Relaxed structures from a DFT study of Pt(MeCp)Me3 adsorbed on Si(111), with one H on each top Si atom

They can include metastable forms and reference structures, such as a clean host or a free molecule. Learned potentials proposed many of the starting structures, and made any amorphous part.

A slab (C9H34PtSi54), relaxed in r2SCAN+rVV10 with the first 27 atoms held:
98
Lattice="11.531 0 0 -5.7655 9.9862 0 0 0 31" pbc="T T F"
H 1.922 1.11 5
H 5.766 1.11 5
H 9.609 1.11 5
H 0 4.438 5
H 3.844 4.438 5
H 7.687 4.438 5
H -1.922 7.767 5
H 1.922 7.767 5
H 5.766 7.767 5
Si 1.922 1.11 6.496
Si 5.766 1.11 6.496
Si 9.609 1.11 6.496
Si 0 4.438 6.496
Si 3.844 4.438 6.496
Si 7.687 4.438 6.496
Si -1.922 7.767 6.496
Si 1.922 7.767 6.496
Si 5.766 7.767 6.496
Si 0 0 7.28
Si 3.844 0 7.28
Si 7.687 0 7.28
Si -1.922 3.329 7.28
Si 1.922 3.329 7.28
Si 5.766 3.329 7.28
Si -3.844 6.657 7.28
Si 0 6.657 7.28
Si 3.844 6.657 7.28
Si 0.003 -0.001 9.631
Si 7.688 -0.001 9.627
Si -1.922 3.329 9.628
Si 1.923 3.33 9.629
Si 5.767 3.33 9.628
Si -3.843 6.658 9.632
Si 0.001 6.656 9.63
Si 3.846 6.657 9.631
Si -1.923 9.983 9.628
Si 0.001 2.22 10.412
Si 3.846 2.217 10.407
Si 7.688 2.217 10.412
Si -1.921 5.546 10.416
Si 1.925 5.548 10.421
Si 5.768 5.547 10.422
Si -3.842 8.876 10.427
Si 0.001 8.876 10.41
Si 3.844 8.877 10.414
Si 0.003 2.221 12.762
Si 3.847 2.213 12.754
Si 7.687 2.217 12.762
Si -1.92 5.545 12.767
Si 1.926 5.548 12.776
Si 5.771 5.545 12.777
Si -3.84 8.877 12.784
Si -0.001 8.876 12.759
Si 3.846 8.878 12.764
Si 1.925 1.117 13.529
Si 5.767 1.106 13.526
Si 9.612 1.112 13.523
Si 0.002 4.438 13.531
Si 3.849 4.426 13.524
Si 7.694 4.431 13.534
Si -1.914 7.762 13.533
Si 1.921 7.772 13.525
Si 5.763 7.767 13.533
H 5.763 1.107 15.022
H 9.612 1.122 15.02
H 1.928 1.151 15.023
H -0.001 4.433 15.027
H 3.85 4.39 15.019
H 7.702 4.412 15.028
H -1.885 7.752 15.027
H 1.908 7.792 15.021
H 5.739 7.779 15.027
H -3.983 8.911 16.155
H 3.771 6.438 16.285
H 6.261 6.037 16.541
H 4.154 9.132 16.515
H -3.564 6.418 16.855
C -3.736 8.966 17.217
C 6.99 6.275 17.32
C 3.509 6.383 17.342
H 2.417 6.358 17.408
H -2.748 8.533 17.372
H 2.047 0.026 17.531
C 4.321 8.838 17.541
H 3.891 5.442 17.74
H 7.05 5.442 18.024
C 4.052 7.552 18.087
Pt 6.354 7.97 18.298
H 10.855 0.729 18.503
C 4.801 9.679 18.598
H -2.834 7.033 19.131
C 4.386 7.589 19.474
C -3.647 7.572 19.617
C 4.836 8.912 19.784
H -3.262 8.51 20.019
H 4.275 6.771 20.169
H 7.489 6.96 20.429
H 5.163 9.258 20.753

A slab (C9H34PtSi54), relaxed in r2SCAN+rVV10 with the first 27 atoms held:
98
Lattice="11.531 0 0 -5.7655 9.9862 0 0 0 31" pbc="T T F"
H 1.922 1.11 5
H 5.766 1.11 5
H 9.609 1.11 5
H 0 4.438 5
H 3.844 4.438 5
H 7.687 4.438 5
H -1.922 7.767 5
H 1.922 7.767 5
H 5.766 7.767 5
Si 1.922 1.11 6.496
Si 5.766 1.11 6.496
Si 9.609 1.11 6.496
Si 0 4.438 6.496
Si 3.844 4.438 6.496
Si 7.687 4.438 6.496
Si -1.922 7.767 6.496
Si 1.922 7.767 6.496
Si 5.766 7.767 6.496
Si 0 0 7.28
Si 3.844 0 7.28
Si 7.687 0 7.28
Si -1.922 3.329 7.28
Si 1.922 3.329 7.28
Si 5.766 3.329 7.28
Si -3.844 6.657 7.28
Si 0 6.657 7.28
Si 3.844 6.657 7.28
Si -1.92 3.329 9.629
Si 1.921 3.329 9.629
Si 5.763 3.327 9.625
Si -3.844 6.657 9.631
Si 0.001 6.658 9.628
Si 3.845 6.659 9.631
Si -5.764 9.985 9.632
Si -1.925 9.981 9.63
Si 1.922 9.985 9.628
Si 0.002 2.218 10.418
Si 3.843 2.215 10.409
Si 7.686 2.219 10.405
Si -1.92 5.548 10.413
Si 1.923 5.549 10.415
Si 5.766 5.543 10.415
Si -3.845 8.874 10.429
Si 0.001 8.877 10.417
Si 3.844 8.878 10.422
Si 0.002 2.219 12.77
Si 3.842 2.21 12.758
Si 7.686 2.22 12.751
Si 1.922 5.549 12.767
Si 5.766 5.542 12.765
Si -1.916 5.55 12.762
Si -3.847 8.869 12.786
Si -0.001 8.877 12.769
Si 3.846 8.881 12.777
Si 1.923 1.107 13.535
Si 5.768 1.112 13.524
Si 9.605 1.121 13.526
Si 0.002 4.438 13.531
Si 3.841 4.428 13.516
Si 7.696 4.435 13.517
Si -1.918 7.764 13.539
Si 1.923 7.769 13.531
Si 5.759 7.755 13.537
H 1.941 1.128 15.03
H 5.771 1.12 15.021
H 9.581 1.161 15.018
H 0.002 4.441 15.027
H 3.827 4.408 15.012
H 7.721 4.422 15.011
H 5.732 7.713 15.028
H -1.902 7.755 15.034
H 1.918 7.768 15.029
H 5.876 4.818 16.416
H 4.375 9.296 16.351
H 3.587 6.319 16.545
H -5.493 9.898 16.504
H 7.323 6.891 16.606
H -3.857 8.623 16.781
C 5.158 9.571 17.06
C -4.151 7.719 17.317
C 5.797 4.616 17.485
H 5.347 3.627 17.601
C 3.917 6.401 17.569
H 10.57 0.411 17.681
H 6.805 4.577 17.9
H -3.393 7.494 18.071
C 4.968 5.65 18.164
Pt 5.545 7.923 18.23
H 2.533 7.941 18.438
C 3.352 7.252 18.577
H -4.345 9.92 18.839
C -4.991 9.271 19.43
C 5.07 6.049 19.531
C 4.058 7.028 19.781
H 5.807 9.884 19.958
H -4.384 8.723 20.152
H 5.763 5.646 20.254
H 3.88 7.528 20.721
